First-principles data

[r²SCAN-D4//ωB97X-D3(BJ)] gaseous NH2Cl, name: chloroamine (remark: this method's mean absolute error is over its lab check's limit): IE_v = 10.13 eV
[B2GP-PLYP-D3(BJ)//ωB97X-D3(BJ)] gaseous SnCl3(NMe2), name: trichloro(dimethylamido)tin (remark: not checked against measurements): IE_v = 9.02 eV, ionization energy (adiabatic) = 8.30 eV, vertical first electron affinity = 0.62 eV, EA_ad = 1.99 eV, VDE (anion) = 3.21 eV
[B2GP-PLYP-D3(BJ)//ωB97X-D3(BJ)] gaseous Mo(iPrCp)H, name: hydrido(isopropylcyclopentadienyl)molybdenum (remark: not checked against measurements; a ground state's spin is unsure): IE_v = 6.40 eV, ionization energy (adiabatic) = 6.11 eV, vertical first electron affinity = 0.59 eV, EA_ad = 0.68 eV, VDE (anion) = 1.04 eV
[ωB97M-V//ωB97X-D3(BJ)] gaseous Se(SiH3)Cl, name: chloro(silyl)selenium (remark: not checked against measurements): IE_v = 9.19 eV, ionization energy (adiabatic) = 8.92 eV, vertical first electron affinity = 0.48 eV, EA_ad = 1.95 eV, VDE (anion) = 3.49 eV
[B2GP-PLYP-D3(BJ)//ωB97X-D3(BJ)] gaseous GaMe(SH), name: methyl(sulfanyl)gallium (remark: not checked against measurements): IE_v = 7.59 eV, ionization energy (adiabatic) = 6.57 eV, vertical first electron affinity = 1.12 eV, EA_ad = 1.62 eV, VDE (anion) = 1.96 eV
[B2GP-PLYP-D3(BJ)//ωB97X-D3(BJ)] gaseous SiEt(OMe)2, name: ethyldimethoxosilicon (remark: not checked against measurements): IE_v = 7.14 eV, ionization energy (adiabatic) = 5.79 eV, vertical first electron affinity = 0.30 eV, EA_ad = 1.06 eV, VDE (anion) = 1.81 eV
[ωB97M-V//ωB97X-D3(BJ)] gaseous InHBr2, name: dibromohydridoindium (remark: not checked against measurements): IE_v = 10.48 eV, ionization energy (adiabatic) = 9.85 eV, vertical first electron affinity = 0.46 eV, EA_ad = 1.76 eV, VDE (anion) = 2.76 eV
[PBE0-D3(BJ)//ωB97X-D3(BJ)] gaseous Mo(PhEt)2, name: bis(ethylbenzene)molybdenum (remark: not checked against measurements): IE_v = 5.09 eV, ionization energy (adiabatic) = 5.13 eV
[PBE0-D3(BJ)//ωB97X-D3(BJ)] gaseous IrI(CO)2, name: dicarbonyliodoiridium (remark: not checked against measurements): IE_v = 9.17 eV, ionization energy (adiabatic) = 8.92 eV, EA_ad = 2.25 eV
[ωB97M-V//ωB97X-D3(BJ)] gaseous CoOCl, name: chlorooxocobalt (remark: not checked against measurements; the double hybrid and the other functionals disagree; spin-contaminated): IE_v = 11.26 eV
[B2GP-PLYP-D3(BJ)//ωB97X-D3(BJ)] gaseous InHI, name: hydridoiodoindium (remark: not checked against measurements): IE_v = 7.89 eV, ionization energy (adiabatic) = 7.02 eV, EA_ad = 2.29 eV
[r²SCAN-D4//ωB97X-D3(BJ)] gaseous WSF4, name: tetrafluorosulfidotungsten (remark: not checked against measurements): IE_v = 11.49 eV, ionization energy (adiabatic) = 10.90 eV, vertical first electron affinity = 1.60 eV, EA_ad = 2.05 eV, VDE (anion) = 2.52 eV
[B2GP-PLYP-D3(BJ)//ωB97X-D3(BJ)] gaseous CrS3, name: chromium trisulfide (remark: not checked against measurements): IE_v = 9.82 eV, adiabatic ionisation potential (AIP) for forming the rearranged cation = 7.80 eV, EA_ad = 3.48 eV
[CCSD(T)//ωB97X-D3(BJ)] gaseous SiF3(OMe), name: trifluoro(methoxy)silane (remark: not checked against measurements): IE_v = 12.32 eV, ionization energy (adiabatic) = 11.36 eV
[CCSD(T)//ωB97X-D3(BJ)] gaseous PO2F, name: fluorodioxophosphorus (remark: not checked against measurements): IE_v = 13.17 eV, ionization energy (adiabatic) = 12.81 eV, vertical first electron affinity = 0.61 eV, EA_ad = 1.90 eV, VDE (anion) = 3.15 eV
[r²SCAN-D4//ωB97X-D3(BJ)] gaseous ZnMe(OSiMe3), name: methyl(trimethylsiloxo)zinc (remark: not checked against measurements): IE_v = 9.04 eV, ionization energy (adiabatic) = 8.50 eV
[PBE0-D3(BJ)//ωB97X-D3(BJ)] gaseous Sb(SH)2, name: bis(sulfanyl)antimony (remark: not checked against measurements): IE_v = 7.42 eV, ionization energy (adiabatic) = 7.30 eV, vertical first electron affinity = 1.16 eV, EA_ad = 1.78 eV, VDE (anion) = 1.94 eV
[CCSD(T)//ωB97X-D3(BJ)] gaseous ZrCl2(NH2)2, name: diamidodichlorozirconium (remark: not checked against measurements): IE_v = 9.95 eV, ionization energy (adiabatic) = 9.19 eV, EA_ad = 0.48 eV, VDE (anion) = 1.04 eV
[ωB97M-V//ωB97X-D3(BJ)] gaseous SiH2I2, name: diiodosilane: IE_v = 9.58 eV
[ωB97M-V//ωB97X-D3(BJ)] gaseous As(SiMe3)Cl2, name: dichloro(trimethylsilyl)arsine (remark: not checked against measurements): IE_v = 8.75 eV, ionization energy (adiabatic) = 8.22 eV, EA_ad = 1.63 eV, VDE (anion) = 3.59 eV
[r²SCAN-D4//ωB97X-D3(BJ)] gaseous HfCl(NH2)2, name: diamidochlorohafnium (remark: not checked against measurements): IE_v = 6.70 eV, ionization energy (adiabatic) = 6.47 eV, vertical first electron affinity = 0.27 eV, EA_ad = 0.39 eV, VDE (anion) = 0.53 eV
[PBE0-D3(BJ)//ωB97X-D3(BJ)] gaseous HfHF3, name: trifluorohydridohafnium (remark: not checked against measurements): IE_v = 11.89 eV, ionization energy (adiabatic) = 10.93 eV, EA_ad = 0.26 eV, VDE (anion) = 1.68 eV
[B2GP-PLYP-D3(BJ)//ωB97X-D3(BJ)] gaseous TeF5, name: tellurium pentafluoride (remark: not checked against measurements): IE_v = 11.89 eV, ionization energy (adiabatic) = 10.70 eV, vertical first electron affinity = 4.21 eV, VDE (anion) = 5.98 eV
[ωB97M-V//ωB97X-D3(BJ)] gaseous IrF4, name: iridium tetrafluoride (remark: not checked against measurements): IE_v = 12.65 eV, vertical first electron affinity = 3.96 eV, EA_ad = 4.32 eV, VDE (anion) = 4.64 eV
[CCSD(T)//ωB97X-D3(BJ)] gaseous PtMe3(OH), name: hydroxotrimethylplatinum (remark: not checked against measurements): IE_v = 8.90 eV, adiabatic ionisation potential (AIP) for forming the rearranged cation = 7.95 eV, vertical first electron affinity = 0.37 eV, adiabatic electron affinity EA_ad (anion fragments into a weakly bound complex) = 1.75 eV, anion vertical detachment energy (anion consists of loosely bound fragments) = 2.95 eV
[PBE0-D3(BJ)//ωB97X-D3(BJ)] gaseous SeEt2, name: diethylselenium: IE_v = 8.00 eV
[PBE0-D3(BJ)//ωB97X-D3(BJ)] gaseous nBu, name: butyl radical (remark: not checked against measurements): IE_v = 8.34 eV, adiabatic ionisation potential (AIP) for forming the rearranged cation = 7.04 eV
[PBE0-D3(BJ)//ωB97X-D3(BJ)] gaseous CuH, name: copper monohydride (remark: not checked against measurements): IE_v = 9.38 eV, ionization energy (adiabatic) = 9.37 eV, vertical first electron affinity = 0.43 eV, EA_ad = 0.46 eV, VDE (anion) = 0.50 eV
[ωB97M-V//ωB97X-D3(BJ)] gaseous AsFCl, name: chlorofluoroarsenic (remark: not checked against measurements): IE_v = 8.93 eV, ionization energy (adiabatic) = 8.78 eV, vertical first electron affinity = 1.24 eV, EA_ad = 1.47 eV, VDE (anion) = 1.64 eV
[ωB97M-V//ωB97X-D3(BJ)] gaseous ZnEt(OEt), name: ethoxo(ethyl)zinc (remark: not checked against measurements): IE_v = 9.20 eV, ionization energy (adiabatic) = 8.79 eV
[r²SCAN-D4//ωB97X-D3(BJ)] gaseous In(NMe2), name: (dimethylamido)indium (remark: not checked against measurements): IE_v = 7.27 eV, ionization energy (adiabatic) = 6.77 eV, vertical first electron affinity = 0.22 eV
[ωB97M-V//ωB97X-D3(BJ)] gaseous SbHF2, name: difluorohydridoantimony (remark: not checked against measurements): IE_v = 10.89 eV, adiabatic ionisation potential (AIP) for forming the rearranged cation = 9.20 eV, EA_ad = 1.11 eV, VDE (anion) = 2.87 eV